HSE06 (partly with r2SCAN force constants) + T-matrix and Boltzmann transport predicts that La on In's site in wurtzite InN [P63mc] (neutral, averaged over directions) (remark: the same calculation in r2SCAN missed its lab check) has a defect concentration for a 10% reduction in lattice thermal conductivity at room temperature of 9.9e+18 cm^-3 and a defect concentration for a 50% reduction in lattice thermal conductivity at room temperature of 1.5e+20 cm^-3.
r2SCAN + T-matrix and Boltzmann transport gives W on the C site (WC) in 4H-silicon carbide [P63mc] (4H polytype, hexagonal (h) C site, charge +2, W relaxed off the site, like an interstitial beside a vacancy, no free-carrier scattering, averaged over directions) (remark: this method missed its lab check on dopants that give free carriers; the defect's scattering is probably a little low) a defect concentration for a 10% reduction in lattice thermal conductivity at room temperature of 6.8e+17 cm^-3 and a defect concentration for a 50% reduction in lattice thermal conductivity at room temperature of 1.2e+19 cm^-3.
HSE06 (partly with r2SCAN force constants) + T-matrix and Boltzmann transport predicts that As on the Zn site (AsZn) in indium gallium zinc oxide (ZnInGaO4) [R3m] (ordered model, charge +1, no free-carrier scattering, averaged over directions) (remark: the same calculation in r2SCAN missed its lab check on dopants that give free carriers; the defect's scattering is probably a little low; the real, disordered material conducts heat much less well) has a defect concentration for a 50% reduction in lattice thermal conductivity at room temperature of 3.1e+20 cm^-3.